Relaxed structures from a DFT study of Si3H8 adsorbed on Ni-terminated δ-Ni2Si(100) (axes b < a < c) precovered with 13.4 Si per nm²

They can include metastable forms and reference structures, such as a clean host or a free molecule. Learned potentials proposed many of the starting structures, and made any amorphous part.

A slab (H8Ni48Si41), relaxed in rev-vdW-DF2 with the first 32 atoms held:
97
Lattice="10.2355 0 0 -0.551 10.2207 0 0 0 27.5" pbc="T T F"
Ni 0.311 1.679 6
Ni 7.85 4.234 6
Ni 5.154 6.789 6
Ni 2.457 9.344 6
Ni 4.737 0.949 6.646
Ni 2.041 3.504 6.646
Ni 9.58 6.059 6.646
Ni 6.883 8.614 6.646
Si 9.008 0.055 6.872
Si 6.311 2.61 6.872
Si 3.615 5.165 6.872
Si 0.918 7.72 6.872
Si 2.542 1.332 7.232
Si -0.155 3.887 7.232
Si 7.384 6.443 7.232
Si 4.687 8.998 7.232
Ni 8.507 2.226 7.459
Ni 5.81 4.782 7.459
Ni 3.114 7.337 7.459
Ni 0.417 9.892 7.459
Ni 6.777 0.401 8.104
Ni 4.081 2.956 8.104
Ni 1.384 5.511 8.104
Ni 8.923 8.067 8.104
Ni 0.762 2.154 8.508
Ni 8.3 4.709 8.508
Ni 5.604 7.264 8.508
Ni 2.907 9.819 8.508
Ni 9.268 0.329 9.154
Ni 6.571 2.884 9.154
Ni 3.874 5.439 9.154
Ni 1.178 7.994 9.154
Si 5 1.224 9.299
Si 2.301 3.781 9.299
Si 9.842 6.334 9.296
Si 7.143 8.891 9.296
Si 8.764 2.5 9.738
Si 6.078 5.064 9.684
Si 3.373 7.608 9.738
Si 0.684 10.174 9.685
Ni 2.81 1.615 9.907
Ni 0.101 4.157 9.92
Ni 7.651 6.725 9.909
Ni 4.943 9.268 9.92
Ni 7.233 0.885 10.602
Ni 1.843 5.993 10.602
Ni 4.58 3.483 10.661
Ni 9.42 8.591 10.658
Ni 0.28 1.577 11.088
Ni 7.745 4.198 11.097
Ni 5.124 6.682 11.097
Ni 2.357 9.307 11.088
Ni 4.694 0.936 11.566
Ni 2.031 3.46 11.566
Ni 9.541 6.047 11.563
Ni 6.873 8.574 11.563
Si 6.241 2.553 12.01
Si 3.562 5.091 12.01
Si 0.85 7.663 12.005
Si 8.404 10.204 12.005
Si 2.473 1.259 12.128
Si 7.321 6.376 12.135
Si -0.181 3.857 12.171
Si 4.659 8.969 12.171
Ni 8.508 2.223 12.453
Ni 3.11 7.338 12.454
Ni 0.391 9.864 12.74
Ni 5.788 4.758 12.763
Ni 6.726 0.354 13.046
Ni 1.341 5.457 13.046
Ni 3.93 2.796 13.228
Ni 8.781 7.916 13.226
Si 0.093 1.512 13.933
Si 7.716 4.012 13.908
Si 4.94 6.642 13.909
Si 2.303 9.116 13.934
Si 4.572 0.711 14.066
Si 1.812 3.325 14.066
Si 9.426 5.828 14.058
Si 6.661 8.447 14.058
Si 8.014 1.715 14.691
Si 2.631 6.817 14.693
Si 5.111 4.04 14.853
Si -0.263 9.175 14.855
Si 6.469 0.075 15.475
Si 1.077 5.186 15.475
H 7.148 6.188 15.871
H 9.004 3.552 17.329
Si 7.13 6.151 17.374
H 4.424 7.862 17.382
H 8.109 7.194 17.829
H 6.716 3.035 17.962
H 4.049 5.532 17.961
Si 7.821 4.029 18.111
Si 4.974 6.691 18.135
H 8.203 4.113 19.554
H 5.04 7.044 19.586

A slab (H8Ni48Si41), relaxed in rev-vdW-DF2 with the first 32 atoms held:
97
Lattice="10.2355 0 0 -0.551 10.2207 0 0 0 27.5" pbc="T T F"
Ni 0.311 1.679 6
Ni 7.85 4.234 6
Ni 5.154 6.789 6
Ni 2.457 9.344 6
Ni 4.737 0.949 6.646
Ni 2.041 3.504 6.646
Ni 9.58 6.059 6.646
Ni 6.883 8.614 6.646
Si 9.008 0.055 6.872
Si 6.311 2.61 6.872
Si 3.615 5.165 6.872
Si 0.918 7.72 6.872
Si 2.542 1.332 7.232
Si -0.155 3.887 7.232
Si 7.384 6.443 7.232
Si 4.687 8.998 7.232
Ni 8.507 2.226 7.459
Ni 5.81 4.782 7.459
Ni 3.114 7.337 7.459
Ni 0.417 9.892 7.459
Ni 6.777 0.401 8.104
Ni 4.081 2.956 8.104
Ni 1.384 5.511 8.104
Ni 8.923 8.067 8.104
Ni 0.762 2.154 8.508
Ni 8.3 4.709 8.508
Ni 5.604 7.264 8.508
Ni 2.907 9.819 8.508
Ni 9.268 0.329 9.154
Ni 6.571 2.884 9.154
Ni 3.874 5.439 9.154
Ni 1.178 7.994 9.154
Si 5 1.223 9.296
Si 2.301 3.781 9.296
Si 9.842 6.334 9.299
Si 7.143 8.891 9.299
Si 8.766 2.497 9.738
Si 6.077 5.063 9.685
Si 3.37 7.61 9.738
Si 0.684 10.174 9.684
Ni 2.809 1.614 9.909
Ni 0.1 4.157 9.92
Ni 7.652 6.725 9.907
Ni 4.943 9.267 9.92
Ni 7.236 0.882 10.602
Ni 1.84 5.995 10.602
Ni 4.577 3.48 10.658
Ni 9.422 8.594 10.661
Ni 0.281 1.572 11.097
Ni 7.75 4.196 11.088
Ni 5.121 6.687 11.088
Ni 2.352 9.308 11.097
Ni 4.698 0.936 11.563
Ni 2.03 3.463 11.563
Ni 9.535 6.046 11.566
Ni 6.872 8.57 11.566
Si 6.242 2.552 12.005
Si 3.561 5.093 12.005
Si 0.847 7.663 12.01
Si 8.404 10.201 12.01
Si 2.478 1.265 12.135
Si 7.314 6.369 12.128
Si -0.184 3.858 12.171
Si 4.66 8.967 12.171
Ni 8.503 2.227 12.454
Ni 3.114 7.333 12.454
Ni 5.783 4.753 12.74
Ni 0.394 9.867 12.761
Ni 6.733 0.346 13.046
Ni 1.332 5.464 13.046
Ni 3.937 2.805 13.226
Ni 8.771 7.906 13.228
Si 0.096 1.531 13.909
Si 7.695 4.006 13.933
Si 4.934 6.622 13.934
Si 2.321 9.121 13.909
Si 4.581 0.717 14.058
Si 1.818 3.336 14.058
Si 9.413 5.82 14.066
Si 6.654 8.435 14.066
Si 8.022 1.706 14.692
Si 2.62 6.825 14.692
Si 5.13 4.064 14.855
Si -0.285 9.151 14.852
Si 6.468 0.074 15.475
Si 1.074 5.184 15.475
H 2.303 1.081 15.885
Si 2.256 1.029 17.386
H 9.791 2.753 17.369
H 3.575 8.649 17.366
H 9.398 0.421 17.933
H 3.232 2.061 17.87
H 1.27 8.128 17.933
Si 0.091 1.575 18.122
Si 2.371 9.119 18.12
H 0.143 1.92 19.575
H 2.715 9.19 19.573

A slab (H8Ni48Si41), relaxed in rev-vdW-DF2 with the first 32 atoms held:
97
Lattice="10.2355 0 0 -0.551 10.2207 0 0 0 27.5" pbc="T T F"
Ni 0.311 1.679 6
Ni 7.85 4.234 6
Ni 5.154 6.789 6
Ni 2.457 9.344 6
Ni 4.737 0.949 6.646
Ni 2.041 3.504 6.646
Ni 9.58 6.059 6.646
Ni 6.883 8.614 6.646
Si 9.008 0.055 6.872
Si 6.311 2.61 6.872
Si 3.615 5.165 6.872
Si 0.918 7.72 6.872
Si 2.542 1.332 7.232
Si -0.155 3.887 7.232
Si 7.384 6.443 7.232
Si 4.687 8.998 7.232
Ni 8.507 2.226 7.459
Ni 5.81 4.782 7.459
Ni 3.114 7.337 7.459
Ni 0.417 9.892 7.459
Ni 6.777 0.401 8.104
Ni 4.081 2.956 8.104
Ni 1.384 5.511 8.104
Ni 8.923 8.067 8.104
Ni 0.762 2.154 8.508
Ni 8.3 4.709 8.508
Ni 5.604 7.264 8.508
Ni 2.907 9.819 8.508
Ni 9.268 0.329 9.154
Ni 6.571 2.884 9.154
Ni 3.874 5.439 9.154
Ni 1.178 7.994 9.154
Si 5 1.224 9.299
Si 2.301 3.781 9.299
Si 9.842 6.334 9.296
Si 7.143 8.891 9.296
Si 8.764 2.499 9.738
Si 6.078 5.064 9.684
Si 3.372 7.608 9.738
Si 0.684 10.174 9.685
Ni 2.81 1.615 9.907
Ni 0.101 4.157 9.92
Ni 7.651 6.724 9.909
Ni 4.943 9.267 9.92
Ni 7.233 0.884 10.602
Ni 1.842 5.993 10.602
Ni 4.58 3.483 10.661
Ni 9.42 8.591 10.658
Ni 0.279 1.577 11.088
Ni 7.745 4.198 11.097
Ni 5.123 6.682 11.097
Ni 2.357 9.306 11.088
Ni 4.693 0.935 11.566
Ni 2.03 3.459 11.566
Ni 9.54 6.046 11.563
Ni 6.872 8.574 11.563
Si 6.24 2.553 12.01
Si 3.562 5.091 12.01
Si 0.849 7.663 12.006
Si 8.403 10.203 12.006
Si 2.472 1.258 12.128
Si 7.32 6.375 12.135
Si -0.182 3.857 12.171
Si 4.658 8.968 12.171
Ni 8.507 2.222 12.454
Ni 3.11 7.337 12.455
Ni 0.39 9.863 12.741
Ni 5.787 4.757 12.761
Ni 6.725 0.353 13.046
Ni 1.34 5.456 13.046
Ni 3.929 2.795 13.228
Ni 8.779 7.915 13.226
Si 0.092 1.512 13.934
Si 7.714 4.011 13.908
Si 4.939 6.641 13.91
Si 2.302 9.116 13.934
Si 4.571 0.71 14.066
Si 1.812 3.325 14.066
Si 9.424 5.827 14.058
Si 6.66 8.446 14.058
Si 8.013 1.714 14.691
Si 2.629 6.816 14.693
Si 5.11 4.039 14.851
Si -0.264 9.174 14.856
Si 6.468 0.074 15.475
Si 1.074 5.185 15.475
H 7.146 6.189 15.883
H 8.975 3.533 17.347
Si 7.104 6.135 17.385
H 4.399 7.852 17.389
H 6.675 3.013 17.937
H 4.014 5.514 17.932
H 8.078 7.169 17.868
Si 7.778 4.004 18.113
Si 4.94 6.669 18.13
H 8.137 4.075 19.563
H 4.995 7.001 19.586

A slab (H8Ni48Si41), relaxed in rev-vdW-DF2 with the first 32 atoms held:
97
Lattice="10.2355 0 0 -0.551 10.2207 0 0 0 27.5" pbc="T T F"
Ni 0.311 1.679 6
Ni 7.85 4.234 6
Ni 5.154 6.789 6
Ni 2.457 9.344 6
Ni 4.737 0.949 6.646
Ni 2.041 3.504 6.646
Ni 9.58 6.059 6.646
Ni 6.883 8.614 6.646
Si 9.008 0.055 6.872
Si 6.311 2.61 6.872
Si 3.615 5.165 6.872
Si 0.918 7.72 6.872
Si 2.542 1.332 7.232
Si -0.155 3.887 7.232
Si 7.384 6.443 7.232
Si 4.687 8.998 7.232
Ni 8.507 2.226 7.459
Ni 5.81 4.782 7.459
Ni 3.114 7.337 7.459
Ni 0.417 9.892 7.459
Ni 6.777 0.401 8.104
Ni 4.081 2.956 8.104
Ni 1.384 5.511 8.104
Ni 8.923 8.067 8.104
Ni 0.762 2.154 8.508
Ni 8.3 4.709 8.508
Ni 5.604 7.264 8.508
Ni 2.907 9.819 8.508
Ni 9.268 0.329 9.154
Ni 6.571 2.884 9.154
Ni 3.874 5.439 9.154
Ni 1.178 7.994 9.154
Si 5 1.223 9.299
Si 2.301 3.78 9.298
Si 9.843 6.334 9.298
Si 7.143 8.892 9.299
Si 8.767 2.496 9.737
Si 6.077 5.063 9.688
Si 3.369 7.612 9.737
Si 0.684 10.174 9.684
Ni 2.809 1.613 9.911
Ni 0.102 4.157 9.92
Ni 7.653 6.726 9.904
Ni 4.943 9.268 9.921
Ni 7.238 0.882 10.604
Ni 1.839 5.997 10.602
Ni 4.575 3.477 10.655
Ni 9.422 8.594 10.662
Ni 0.279 1.571 11.1
Ni 7.758 4.195 11.081
Ni 5.12 6.695 11.081
Ni 2.351 9.307 11.1
Ni 4.698 0.937 11.567
Ni 2.031 3.463 11.565
Ni 9.536 6.046 11.565
Ni 6.872 8.571 11.566
Si 6.244 2.553 12.001
Si 3.561 5.095 12
Si 0.847 7.663 12.014
Si 8.404 10.202 12.015
Si 2.478 1.265 12.139
Si 7.315 6.37 12.123
Si -0.184 3.856 12.171
Si 4.659 8.968 12.172
Ni 8.5 2.229 12.462
Ni 3.116 7.33 12.459
Ni 5.784 4.755 12.711
Ni 0.394 9.867 12.766
Ni 1.329 5.463 13.046
Ni 6.734 0.345 13.05
Ni 3.939 2.806 13.233
Ni 8.77 7.906 13.226
Si 0.098 1.532 13.913
Si 7.685 4.005 13.941
Si 4.933 6.61 13.942
Si 2.32 9.121 13.912
Si 4.582 0.717 14.062
Si 1.819 3.336 14.06
Si 9.406 5.819 14.062
Si 6.651 8.428 14.064
Si 8.029 1.704 14.704
Si 2.613 6.824 14.693
Si 5.156 4.09 14.839
Si -0.291 9.15 14.855
Si 6.47 0.067 15.475
Si 1.065 5.183 15.474
H 2.306 1.097 15.943
Si 2.28 0.992 17.443
H 3.596 8.636 17.355
H 0.877 1.279 17.883
H 5.144 2.314 17.903
H 3.368 3.979 17.875
H 1.294 8.045 17.87
Si 2.371 9.051 18.108
Si 3.741 2.605 18.33
H 2.701 9.073 19.567
H 3.674 2.553 19.822

A slab (H8Ni48Si41), relaxed in rev-vdW-DF2 with the first 32 atoms held:
97
Lattice="10.2355 0 0 -0.551 10.2207 0 0 0 27.5" pbc="T T F"
Ni 0.311 1.679 6
Ni 7.85 4.234 6
Ni 5.154 6.789 6
Ni 2.457 9.344 6
Ni 4.737 0.949 6.646
Ni 2.041 3.504 6.646
Ni 9.58 6.059 6.646
Ni 6.883 8.614 6.646
Si 9.008 0.055 6.872
Si 6.311 2.61 6.872
Si 3.615 5.165 6.872
Si 0.918 7.72 6.872
Si 2.542 1.332 7.232
Si -0.155 3.887 7.232
Si 7.384 6.443 7.232
Si 4.687 8.998 7.232
Ni 8.507 2.226 7.459
Ni 5.81 4.782 7.459
Ni 3.114 7.337 7.459
Ni 0.417 9.892 7.459
Ni 6.777 0.401 8.104
Ni 4.081 2.956 8.104
Ni 1.384 5.511 8.104
Ni 8.923 8.067 8.104
Ni 0.762 2.154 8.508
Ni 8.3 4.709 8.508
Ni 5.604 7.264 8.508
Ni 2.907 9.819 8.508
Ni 9.268 0.329 9.154
Ni 6.571 2.884 9.154
Ni 3.874 5.439 9.154
Ni 1.178 7.994 9.154
Si 5 1.224 9.298
Si 2.301 3.782 9.299
Si 9.842 6.334 9.299
Si 7.143 8.891 9.297
Si 8.762 2.501 9.736
Si 6.078 5.064 9.685
Si 3.374 7.606 9.736
Si 0.684 10.173 9.688
Ni 2.81 1.616 9.903
Ni 0.1 4.158 9.922
Ni 7.651 6.723 9.911
Ni 4.944 9.267 9.92
Ni 7.233 0.886 10.603
Ni 1.845 5.993 10.604
Ni 4.58 3.484 10.662
Ni 9.417 8.587 10.655
Ni 0.278 1.586 11.08
Ni 7.744 4.196 11.1
Ni 5.121 6.681 11.101
Ni 2.365 9.305 11.081
Ni 4.693 0.935 11.565
Ni 2.03 3.46 11.566
Ni 9.54 6.047 11.567
Ni 6.874 8.573 11.565
Si 6.24 2.552 12.014
Si 3.562 5.092 12.015
Si 0.851 7.663 12.002
Si 8.403 10.205 11.999
Si 2.473 1.26 12.123
Si 7.321 6.376 12.139
Si -0.183 3.857 12.173
Si 4.658 8.966 12.17
Ni 8.51 2.219 12.46
Ni 3.106 7.339 12.463
Ni 0.391 9.865 12.709
Ni 5.788 4.756 12.765
Ni 6.722 0.351 13.046
Ni 1.341 5.455 13.05
Ni 3.927 2.796 13.225
Ni 8.782 7.916 13.233
Si 0.09 1.498 13.946
Si 7.713 4.01 13.913
Si 4.941 6.642 13.912
Si 2.291 9.114 13.943
Si 4.563 0.708 14.061
Si 1.808 3.316 14.064
Si 9.424 5.826 14.062
Si 6.66 8.445 14.059
Si 8.004 1.712 14.694
Si 2.637 6.812 14.704
Si -0.234 9.201 14.838
Si 5.1 4.041 14.855
Si 6.456 0.07 15.473
Si 1.076 5.176 15.474
H 7.123 6.23 15.941
H 8.99 3.559 17.318
Si 7.112 6.121 17.441
H 6.701 2.946 17.871
H 5.712 6.404 17.894
H -0.253 7.426 17.899
H 8.22 9.106 17.854
Si 7.774 3.961 18.093
Si 8.581 7.732 18.319
H 8.129 3.982 19.546
H 8.51 7.692 19.811
